Relaxed structures from a DFT study of a Ga dangling bond (backed by two As and one O) near the interface of Al2O3 on cation-terminated In0.5Ga0.5As(001)

They can include metastable forms and reference structures, such as a clean host or a free molecule. Learned potentials proposed many of the starting structures, and made any amorphous part.

A reaction's end (Al58As48ClGa28H3In28O98), relaxed in r2SCAN:
264
Lattice="11.849 0 0 0 11.7451 0 0.4268 0.5867 31.418" pbc="T T T"
In 6.548 5.623 0.028
In 0.464 0.123 0.055
Ga 9.115 3.136 0.106
O 7.887 10.601 0.124
Ga 2.669 3.312 0.239
In 11.449 6.605 0.275
In 6.145 0.07 0.449
Ga 8.986 9.282 0.842
Ga 2.921 9.186 0.867
As 4.395 4.744 1.515
As 7.661 1.815 1.659
As 10.273 4.717 1.666
As 7.548 7.473 1.746
As 1.689 1.672 1.826
As 1.563 7.476 1.83
As 10.557 10.786 1.882
As 4.442 10.642 2.011
In 0.062 3.222 3.124
In 5.934 3.272 3.075
Ga 9.032 0.369 3.223
Ga 3.12 6.088 3.187
Ga 8.897 6.08 3.244
In 6.013 8.966 3.283
In 0.092 9.121 3.311
Ga 3.017 0.355 3.394
As 1.703 4.641 4.632
As 7.65 10.544 4.623
As 4.473 1.805 4.716
As 10.321 1.841 4.715
As 7.533 4.633 4.689
As 4.347 7.595 4.732
As 10.309 7.579 4.671
As 1.697 10.55 4.789
In 6.045 0.246 6.126
In 0.105 6.132 6.109
Ga 8.97 9.077 6.128
In 11.899 0.311 6.162
Ga 3.051 3.222 6.155
Ga 8.931 3.23 6.18
In 5.987 6.135 6.168
Ga 3.034 9.082 6.225
As 7.597 1.729 7.638
As 1.681 1.759 7.623
As 4.394 4.673 7.642
As 10.33 4.694 7.606
As 1.658 7.598 7.642
As 7.595 7.63 7.61
As 10.317 10.545 7.611
As 4.426 10.561 7.629
Ga 3.042 0.28 9.078
Ga 8.964 0.26 9.087
In 5.995 3.2 9.104
In 11.919 3.223 9.086
Ga 3.032 6.134 9.09
Ga 8.969 6.16 9.064
In 5.992 9.075 9.1
In 11.894 9.071 9.093
As 10.326 1.741 10.547
As 7.599 4.707 10.543
As 1.655 10.554 10.528
As 4.396 1.735 10.571
As 1.66 4.697 10.563
As 4.403 7.577 10.556
As 10.326 7.576 10.578
As 7.598 10.535 10.555
In 6.033 0.285 12.026
In 11.927 0.282 12.021
Ga 3.02 3.222 12.003
Ga 8.973 3.243 11.989
Ga 2.998 9.045 11.957
Ga 8.924 9.027 12.005
In 6.008 6.139 12.068
In 11.941 6.142 12.089
As 4.391 10.488 13.366
As 10.278 10.523 13.405
As 1.648 1.796 13.479
As 7.613 1.819 13.466
As 10.359 4.625 13.537
As 4.375 4.666 13.506
As 1.672 7.656 13.541
As 7.6 7.589 13.569
Ga 3.071 12.001 14.752
Ga 8.961 12.017 14.841
In 11.791 9.076 14.949
In 5.942 3.18 14.985
Ga 3.02 6.13 14.984
Ga 9.047 6.116 15.004
In 5.928 9.101 14.95
In 11.927 3.189 15.102
As 1.64 10.645 16.203
As 4.458 1.495 16.341
As 7.417 10.789 16.287
As 10.464 1.412 16.467
As 7.666 4.524 16.486
As 1.682 4.728 16.517
As 4.483 7.51 16.467
As 10.369 7.571 16.532
Ga 2.803 8.95 17.503
Ga 8.736 9.161 17.489
Ga 3.043 2.961 17.634
Ga 8.699 2.543 17.657
In 6.509 6.417 17.849
In 0.622 0.353 18.133
O 1.442 7.866 18.199
In 5.99 0.351 18.286
In 12.023 6.147 18.262
O 7.326 8.229 18.349
O 1.61 2.156 18.603
O 7.822 1.47 18.889
O 4.343 3.342 18.941
H 10 3.031 18.999
H 9.712 3.76 19
O 2.688 9.982 19.11
O 8.726 10.187 19.141
Cl 9.601 5.835 19.274
O 3.48 6.069 19.537
O 4.267 0.69 19.609
Al 1.227 8.706 19.72
Al 7.192 9.324 19.749
O 5.67 10.249 19.655
O 0.786 4.714 19.789
Al 4.635 4.842 19.792
O 6.149 5.804 19.82
O 11.418 9.341 19.82
O 11.688 11.776 20.001
Al 1.178 3.029 20.081
Al 10.187 10.684 20.128
Al 3.955 10.756 20.131
Al 4.387 2.253 20.573
O 12.068 7.17 20.609
Al 8.042 1.488 20.733
O 11.484 2.556 20.797
O 6.309 2.204 20.864
Al 3.221 6.843 21.026
O 2.434 8.367 20.996
O 9.606 0.539 21.098
O 2.631 2.972 21.094
O 7.234 8.245 21.188
Al 0.577 5.613 21.273
O 8.614 3.129 21.444
O 4.81 4.028 21.378
Al 6.281 6.72 21.373
Al 11.007 8.434 21.396
O 9.598 9.661 21.49
Al 11.447 0.902 21.65
O 3.22 10.672 21.825
Al 10.339 3.365 21.93
Al 6.749 3.702 21.879
O 7.376 11.922 21.892
O 2.238 5.7 22.028
O 4.655 6.952 22.034
O 4.343 1.251 22.176
O 11.049 4.984 22.223
O 1.28 0.971 22.391
O 7.003 5.438 22.36
Al 3.135 4.098 22.453
O 9.927 7.454 22.482
Al 8.5 8.599 22.513
O 0.395 9.152 22.51
Al 2.221 9.29 22.497
Al 6.026 1.095 22.592
Al 9.017 11.478 22.787
Al 2.911 12.163 22.817
O 10.893 11.497 23.06
O 11.042 2.365 23.228
O 6.58 2.703 23.327
Al 10.341 6.077 23.483
O 1.645 3.783 23.61
O 4.217 4.766 23.711
O 2.931 8.132 23.669
O 8.549 9.987 23.707
Al 1.082 2.101 23.795
Al 3.845 6.576 23.813
O 7.623 7.692 23.831
Al 11.862 10.288 23.84
O 8.865 1.176 23.924
Al 7.361 5.979 24.032
O 1.838 10.367 24.11
O 9.028 5.182 24.226
O 6.201 0.471 24.36
O 2.835 1.338 24.356
O 11.807 6.404 24.441
Al 7.367 1.788 24.586
Al 1.223 5.133 24.737
O 5.293 6.801 24.789
Al 10.344 1.67 24.869
Al 8.188 8.943 25.115
Al 2.441 9.01 25.129
O 12.122 1.452 25.217
O 6.864 4.802 25.248
O 11.055 9.57 25.233
Al 5.093 4.712 25.259
O 2.673 5.95 25.27
O 6.37 9.545 25.407
O 9.498 7.571 25.554
Al 8.589 4.139 25.705
Al 11.442 7.794 25.715
O 10.275 3.35 25.771
Al 6.099 11.236 25.838
Al 3.733 1.498 25.88
Al 5.416 8.163 25.926
O 4.675 3.06 25.968
O 7.864 2.522 26.059
O 1.278 8.331 26.235
O 9.776 0.496 26.254
O 1.063 4.316 26.312
O 3.758 8.778 26.257
O 4.599 11.825 26.528
O 8.616 9.699 26.709
Al 10.308 10.511 26.699
Al 0.771 1.055 26.83
O 4.572 5.374 26.937
Al 2.656 5.114 27.028
O 2.424 1.507 27.115
Al 11.447 3.667 27.085
O 11.173 6.578 27.051
Al 9.409 6.654 27.058
O 6.602 7.478 27.106
O 12.124 11.182 27.063
O 6.971 12.052 27.195
Al 8.488 1.269 27.349
O 8.775 5.033 27.255
Al 2.627 8.103 27.622
Al 4.895 3.672 27.741
O 11.578 2.071 27.863
O 1.949 6.456 27.996
Al 7.656 8.832 28.048
O 3.136 3.815 28.213
Al 5.632 6.336 28.154
O 10.847 9.451 28.21
Al 5.44 12.111 28.346
Al 12.136 6.207 28.449
O 4.192 7.566 28.435
O 4.942 2.097 28.468
O 8.853 2.654 28.533
O 6.314 4.612 28.484
O 8.892 7.457 28.474
O 6.087 9.714 28.462
Al 12.23 10.425 28.622
Al 8.058 4.212 28.721
O 11.767 4.497 28.684
O 1.977 9.532 28.706
Al 3.107 1.961 28.753
O 9.254 12.036 28.799
O 3.734 11.906 29.138
Al 10.558 1.426 29.212
Al 10.019 8.473 29.463
Al 5.218 8.573 29.452
O 8.464 9.496 29.531
O 11.458 7.183 29.682
O 11.755 11.781 29.718
O 6.212 7.119 29.766
Al 3.044 10.485 29.77
Al 8.09 11.155 29.779
O 6.541 12.038 29.824
O 1.742 2.136 29.914
Al 0.654 3.537 30.016
O 8.355 4.743 30.437
O 10.908 2.679 30.569
O 4.198 9.395 30.599
H 4.143 3.253 30.694
O 1.499 4.655 31.066
O 10.478 8.811 31.186
O 2.153 10.796 31.254

A reaction's end (Al58As48ClGa28H3In28O98), relaxed in r2SCAN:
264
Lattice="11.849 0 0 0 11.7451 0 0.4268 0.5867 31.418" pbc="T T T"
In 6.542 5.629 0.022
In 0.473 0.115 0.062
Ga 9.109 3.135 0.101
O 7.89 10.597 0.131
Ga 2.674 3.308 0.241
In 11.442 6.609 0.275
In 6.146 0.066 0.455
Ga 2.926 9.175 0.865
Ga 8.988 9.279 0.852
As 4.4 4.74 1.516
As 7.666 1.811 1.66
As 10.275 4.712 1.663
As 7.552 7.468 1.749
As 1.698 1.667 1.829
As 1.565 7.468 1.83
As 10.566 10.779 1.888
As 4.444 10.632 2.012
In 0.07 3.22 3.123
In 5.943 3.27 3.078
Ga 9.04 0.366 3.226
Ga 3.126 6.083 3.189
Ga 8.904 6.074 3.246
In 6.021 8.963 3.287
In 0.102 9.115 3.318
Ga 3.027 0.35 3.398
As 1.713 4.635 4.635
As 7.66 10.539 4.627
As 4.485 1.799 4.72
As 10.332 1.838 4.715
As 7.543 4.627 4.694
As 4.357 7.59 4.734
As 10.32 7.571 4.677
As 1.709 10.546 4.795
In 6.059 0.243 6.133
In 0.12 6.125 6.117
Ga 8.983 9.072 6.132
In 11.911 0.309 6.165
Ga 3.063 3.217 6.159
Ga 8.945 3.225 6.184
In 6 6.133 6.172
Ga 3.05 9.078 6.229
As 7.615 1.724 7.645
As 1.695 1.754 7.628
As 4.408 4.669 7.645
As 10.348 4.683 7.614
As 1.676 7.595 7.646
As 7.609 7.625 7.615
As 10.331 10.541 7.614
As 4.445 10.554 7.638
Ga 3.059 0.276 9.083
Ga 8.983 0.253 9.098
In 6.014 3.2 9.106
In 11.933 3.209 9.1
Ga 3.051 6.133 9.096
Ga 8.99 6.156 9.066
In 6.013 9.072 9.114
In 11.914 9.072 9.095
As 7.627 4.699 10.544
As 1.673 10.552 10.536
As 4.414 1.735 10.569
As 10.35 1.72 10.569
As 1.673 4.699 10.563
As 4.427 7.57 10.571
As 10.347 7.577 10.576
As 7.624 10.529 10.571
In 6.052 0.288 12.025
Ga 3.039 3.229 11.995
Ga 8.995 3.233 11.998
Ga 3.015 9.042 11.963
Ga 8.963 9.026 12.022
In 11.946 0.257 12.056
In 6.054 6.139 12.075
In 11.954 6.142 12.091
As 4.408 10.491 13.362
As 1.666 1.814 13.476
As 7.635 1.81 13.473
As 10.37 4.633 13.543
As 4.415 4.658 13.49
As 1.683 7.652 13.548
As 10.322 10.48 13.465
As 7.656 7.581 13.584
Ga 3.083 12.011 14.738
Ga 8.987 12.013 14.848
Ga 3.071 6.139 14.947
In 5.98 9.114 14.92
In 5.965 3.176 14.992
In 11.813 9.007 15.043
In 11.94 3.206 15.1
Ga 9.051 6.074 15.06
As 1.633 10.691 16.199
As 4.487 1.472 16.333
As 7.46 10.774 16.289
As 4.52 7.536 16.428
As 10.418 1.495 16.459
As 7.66 4.512 16.501
As 1.765 4.715 16.478
As 10.405 7.469 16.661
Ga 2.909 9.05 17.432
Ga 8.762 9.134 17.493
Ga 3.064 2.924 17.622
In 6.504 6.418 17.829
Ga 8.825 2.675 17.857
In 0.493 0.444 18.049
O 1.532 8.001 18.157
In 6.051 0.374 18.277
In 0.498 6.194 18.299
O 7.334 8.225 18.349
O 1.609 2.15 18.582
O 7.835 1.463 18.911
O 4.332 3.354 18.933
H 9.687 3.492 18.94
O 2.784 10.042 19.094
O 8.75 10.179 19.125
H 9.396 4.569 19.232
O 3.314 6.026 19.534
O 4.316 0.72 19.603
Cl 9.172 5.904 19.606
Al 1.344 8.936 19.623
Al 7.214 9.322 19.748
O 5.715 10.275 19.665
O 0.698 4.655 19.775
Al 4.547 4.863 19.784
O 6.014 5.875 19.792
O 11.494 9.356 19.817
O 11.678 11.783 19.966
Al 1.152 2.987 20.07
Al 10.202 10.664 20.123
Al 4.022 10.803 20.146
O 11.968 7.06 20.525
Al 4.39 2.272 20.567
Al 8.034 1.488 20.739
O 11.472 2.526 20.82
O 6.3 2.227 20.879
Al 3.121 6.839 21.021
O 2.358 8.378 20.968
O 9.595 0.509 21.11
O 2.606 2.964 21.08
O 7.217 8.237 21.186
Al 0.509 5.556 21.269
O 4.768 4.04 21.366
Al 6.222 6.734 21.359
Al 11.045 8.383 21.353
O 9.62 9.579 21.426
O 8.6 3.115 21.477
Al 11.444 0.87 21.638
O 3.229 10.662 21.819
Al 6.731 3.709 21.894
O 7.363 11.941 21.91
Al 10.323 3.32 21.955
O 2.165 5.682 22.028
O 4.581 6.943 22.001
O 4.329 1.252 22.172
O 11.008 4.941 22.245
O 1.273 0.949 22.39
Al 3.101 4.09 22.444
O 6.95 5.453 22.352
O 9.944 7.429 22.48
Al 8.523 8.574 22.49
O 0.384 9.11 22.514
Al 2.204 9.287 22.489
Al 6.01 1.11 22.602
Al 9.003 11.502 22.802
Al 2.905 12.151 22.816
O 10.885 11.47 23.042
O 11.035 2.341 23.255
O 6.556 2.714 23.345
Al 10.314 6.058 23.496
O 1.635 3.759 23.614
O 4.193 4.757 23.702
O 2.915 8.121 23.651
O 8.566 9.98 23.672
Al 1.065 2.078 23.798
Al 3.833 6.569 23.806
O 7.634 7.695 23.821
Al 11.842 10.256 23.827
O 8.855 1.18 23.944
Al 7.305 5.994 24.036
O 1.823 10.353 24.094
O 8.985 5.184 24.23
O 6.187 0.477 24.369
O 2.825 1.31 24.361
O 11.789 6.38 24.446
Al 7.351 1.793 24.598
Al 1.214 5.12 24.732
O 5.308 6.813 24.742
Al 10.335 1.678 24.895
Al 8.197 8.945 25.094
Al 2.43 8.996 25.115
O 12.115 1.449 25.233
Al 5.071 4.665 25.246
O 6.833 4.793 25.246
O 11.047 9.563 25.235
O 2.662 5.948 25.26
O 6.374 9.548 25.39
O 9.497 7.566 25.551
Al 8.566 4.146 25.707
Al 11.433 7.78 25.711
O 10.262 3.358 25.782
Al 6.098 11.232 25.843
Al 3.722 1.472 25.884
Al 5.419 8.163 25.899
O 4.661 3.033 25.967
O 7.852 2.526 26.068
O 1.271 8.322 26.228
O 3.755 8.762 26.235
O 9.77 0.498 26.268
O 1.06 4.308 26.312
O 4.594 11.806 26.536
O 8.612 9.699 26.694
Al 10.306 10.507 26.699
Al 0.766 1.048 26.842
O 4.562 5.362 26.913
Al 2.648 5.108 27.024
O 2.42 1.493 27.124
Al 11.443 3.665 27.09
O 11.164 6.57 27.054
Al 9.4 6.652 27.055
O 6.592 7.476 27.088
O 12.119 11.175 27.066
O 6.968 12.05 27.199
O 8.751 5.04 27.255
Al 8.481 1.274 27.362
Al 2.623 8.095 27.61
Al 4.887 3.662 27.739
O 11.573 2.068 27.87
O 1.942 6.451 27.99
Al 7.647 8.836 28.034
Al 5.623 6.332 28.135
O 3.132 3.81 28.212
O 10.838 9.449 28.211
O 4.186 7.557 28.423
O 6.072 9.713 28.444
Al 5.437 12.098 28.352
O 4.939 2.088 28.468
O 8.831 2.66 28.538
O 6.296 4.612 28.48
Al 12.13 6.204 28.451
O 8.881 7.461 28.467
Al 12.227 10.414 28.623
Al 8.041 4.216 28.721
O 11.767 4.493 28.689
O 1.975 9.523 28.699
Al 3.106 1.953 28.759
O 9.253 12.042 28.813
O 3.732 11.899 29.146
Al 10.57 1.413 29.224
Al 5.212 8.566 29.439
Al 10.007 8.472 29.461
O 8.451 9.498 29.522
O 11.45 7.182 29.682
O 11.761 11.771 29.722
O 6.209 7.116 29.751
Al 3.04 10.474 29.769
Al 8.092 11.156 29.789
O 6.537 12.027 29.831
O 1.74 2.13 29.917
Al 0.654 3.533 30.02
O 8.347 4.746 30.436
O 10.907 2.674 30.571
O 4.197 9.383 30.593
H 4.144 3.25 30.691
O 1.503 4.649 31.07
O 10.47 8.812 31.182
O 2.152 10.781 31.254

A reaction's end (Al58As48ClGa28H3In28O98), relaxed in r2SCAN:
264
Lattice="11.849 0 0 0 11.7451 0 0.4268 0.5867 31.418" pbc="T T T"
In 6.546 5.627 0.025
In 0.476 0.116 0.061
Ga 9.114 3.135 0.106
O 7.888 10.594 0.133
Ga 2.675 3.313 0.244
In 11.447 6.605 0.278
In 6.147 0.066 0.456
Ga 2.926 9.176 0.865
Ga 8.989 9.277 0.852
As 4.395 4.748 1.517
As 7.661 1.815 1.66
As 10.271 4.716 1.667
As 7.547 7.472 1.749
As 1.692 1.672 1.829
As 1.562 7.474 1.833
As 10.561 10.786 1.886
As 4.439 10.639 2.012
In 0.063 3.224 3.125
In 5.934 3.274 3.076
Ga 9.033 0.371 3.226
Ga 3.119 6.089 3.192
Ga 8.896 6.081 3.246
In 6.014 8.969 3.285
In 0.094 9.121 3.317
Ga 3.018 0.356 3.397
As 1.701 4.644 4.636
As 7.648 10.549 4.626
As 4.472 1.809 4.72
As 10.318 1.848 4.715
As 7.529 4.637 4.691
As 4.346 7.601 4.733
As 10.307 7.581 4.677
As 1.696 10.556 4.792
In 6.045 0.253 6.132
In 0.105 6.135 6.117
Ga 8.968 9.083 6.132
In 11.896 0.317 6.161
Ga 3.048 3.227 6.159
Ga 8.927 3.238 6.181
In 5.985 6.143 6.17
Ga 3.036 9.09 6.227
As 7.596 1.739 7.642
As 1.675 1.765 7.625
As 4.389 4.684 7.643
As 10.323 4.7 7.612
As 1.656 7.611 7.643
As 7.59 7.638 7.614
As 4.424 10.569 7.636
As 10.312 10.557 7.612
Ga 3.035 0.287 9.081
Ga 8.962 0.271 9.094
In 5.994 3.216 9.104
In 11.901 3.217 9.089
Ga 3.028 6.149 9.091
Ga 8.97 6.176 9.07
In 5.991 9.085 9.108
In 11.894 9.088 9.092
As 1.629 4.721 10.544
As 7.607 4.715 10.543
As 1.646 10.568 10.541
As 10.327 1.731 10.571
As 4.386 1.753 10.561
As 4.4 7.589 10.566
As 10.32 7.61 10.58
As 7.598 10.549 10.562
In 6.022 0.303 12.014
Ga 2.988 3.245 11.964
Ga 8.971 3.247 11.999
Ga 2.986 9.056 11.965
Ga 8.94 9.068 12.028
In 11.914 0.266 12.067
In 6.032 6.164 12.064
In 11.923 6.165 12.085
As 4.353 4.688 13.436
As 4.371 10.519 13.359
As 1.637 1.832 13.472
As 7.606 1.818 13.464
As 10.338 4.66 13.538
As 10.286 10.514 13.502
As 7.63 7.616 13.572
As 1.649 7.669 13.553
Ga 3.042 0.281 14.749
Ga 8.96 0.321 14.896
In 5.862 3.166 14.904
Ga 3.04 6.146 14.939
In 5.959 9.155 14.904
Ga 9.006 6.101 15.05
In 11.925 3.243 15.086
In 11.773 9.008 15.061
As 1.574 10.717 16.209
As 4.483 1.465 16.328
As 7.45 10.774 16.312
As 7.497 4.57 16.38
As 4.489 7.578 16.394
As 10.338 1.615 16.504
As 1.773 4.732 16.495
As 10.382 7.444 16.681
Ga 2.881 9.069 17.404
Ga 8.768 9.124 17.496
Ga 3.094 2.925 17.638
Ga 8.677 2.893 17.841
In 6.424 6.456 17.81
H 11.727 3.355 17.88
In 0.44 0.51 18.042
O 1.526 8.007 18.161
In 6.092 0.396 18.286
H 11.248 3.586 18.395
In 0.49 6.186 18.359
O 7.387 8.179 18.387
O 1.7 2.096 18.633
O 7.866 1.568 18.919
O 4.368 3.342 18.949
O 2.826 10.038 19.085
O 8.771 10.179 19.122
Cl 9.377 4.636 19.151
O 3.423 6.045 19.521
O 4.37 0.709 19.6
Al 1.379 8.992 19.599
O 5.749 10.254 19.676
O 0.888 4.656 19.838
Al 4.619 4.847 19.796
O 6.105 5.842 19.795
Al 7.247 9.307 19.764
O 11.526 9.339 19.842
O 11.695 11.768 19.964
Al 1.223 2.962 20.103
Al 10.223 10.649 20.132
Al 4.064 10.794 20.145
O 11.84 6.963 20.496
Al 4.424 2.251 20.588
Al 8.056 1.487 20.757
O 11.509 2.52 20.805
O 6.318 2.207 20.907
Al 3.163 6.832 21.007
O 2.31 8.329 20.953
O 9.614 0.498 21.108
O 2.665 2.921 21.126
O 7.243 8.219 21.196
Al 0.54 5.534 21.3
Al 11.043 8.348 21.346
O 4.808 4.034 21.382
Al 6.256 6.717 21.364
O 9.627 9.553 21.419
Al 11.46 0.864 21.64
O 8.604 3.065 21.569
O 3.227 10.624 21.798
Al 10.343 3.306 21.936
Al 6.761 3.687 21.927
O 7.388 11.92 21.915
O 2.207 5.694 22.044
O 4.614 6.946 21.997
O 4.357 1.185 22.173
O 11.029 4.916 22.263
O 1.291 0.928 22.386
O 6.982 5.439 22.364
Al 3.133 4.084 22.455
O 9.936 7.398 22.478
Al 8.534 8.56 22.5
O 0.38 9.055 22.528
Al 2.198 9.254 22.476
Al 6.033 1.081 22.617
Al 9.02 11.491 22.806
Al 2.916 12.111 22.818
O 10.901 11.444 23.03
O 11.057 2.311 23.233
O 6.548 2.693 23.374
Al 10.326 6.038 23.5
O 1.649 3.753 23.611
O 2.93 8.11 23.642
O 4.216 4.75 23.71
O 8.588 9.966 23.676
Al 1.088 2.064 23.791
Al 3.845 6.559 23.802
O 7.64 7.689 23.834
Al 11.846 10.23 23.821
O 8.874 1.163 23.955
Al 7.322 5.988 24.049
O 1.832 10.339 24.073
O 8.998 5.179 24.247
O 2.842 1.296 24.356
O 11.802 6.372 24.447
O 6.215 12.195 24.38
Al 7.369 1.774 24.611
Al 1.226 5.111 24.734
O 5.316 6.803 24.747
Al 10.354 1.671 24.892
Al 8.209 8.939 25.101
Al 2.444 8.988 25.104
O 12.132 1.446 25.23
O 11.058 9.556 25.24
Al 5.086 4.662 25.256
O 6.848 4.788 25.259
O 2.674 5.94 25.26
O 6.388 9.539 25.398
O 9.509 7.563 25.557
Al 8.579 4.137 25.713
Al 11.444 7.773 25.711
O 10.278 3.35 25.776
Al 3.732 1.467 25.884
Al 5.43 8.153 25.901
Al 6.111 11.219 25.857
O 4.669 3.03 25.974
O 7.867 2.517 26.078
O 1.284 8.317 26.22
O 3.766 8.759 26.228
O 9.787 0.494 26.274
O 1.072 4.303 26.314
O 4.606 11.804 26.541
O 8.624 9.697 26.7
Al 10.319 10.503 26.701
Al 0.775 1.046 26.842
O 4.572 5.359 26.92
Al 2.658 5.105 27.026
O 2.429 1.491 27.123
Al 11.453 3.662 27.09
Al 9.413 6.646 27.059
O 11.177 6.567 27.056
O 6.604 7.468 27.091
O 12.133 11.171 27.067
O 6.979 12.046 27.208
O 8.771 5.031 27.261
Al 8.495 1.266 27.367
Al 2.633 8.095 27.605
Al 4.895 3.66 27.744
O 11.583 2.066 27.871
O 1.952 6.45 27.99
Al 7.658 8.831 28.038
Al 5.634 6.329 28.139
O 3.14 3.808 28.216
O 10.849 9.448 28.216
O 4.196 7.558 28.419
O 6.083 9.708 28.447
Al 5.443 12.1 28.355
O 4.947 2.088 28.476
O 8.85 2.654 28.545
O 6.31 4.607 28.482
Al 12.142 6.202 28.454
O 8.893 7.457 28.47
Al 12.237 10.415 28.626
Al 8.055 4.21 28.725
O 11.776 4.492 28.689
O 1.984 9.521 28.697
Al 3.112 1.953 28.76
O 9.259 12.038 28.82
O 3.737 11.898 29.147
Al 10.571 1.418 29.225
Al 5.219 8.564 29.441
Al 10.016 8.47 29.465
O 8.46 9.493 29.526
O 11.46 7.181 29.684
O 11.766 11.774 29.722
O 6.213 7.112 29.755
Al 3.047 10.472 29.768
Al 8.094 11.151 29.79
O 6.54 12.024 29.833
O 1.747 2.131 29.92
Al 0.66 3.533 30.022
O 8.353 4.744 30.44
O 10.914 2.676 30.575
O 4.202 9.381 30.594
H 4.148 3.253 30.699
O 1.505 4.654 31.069
O 10.474 8.808 31.188
O 2.154 10.781 31.251
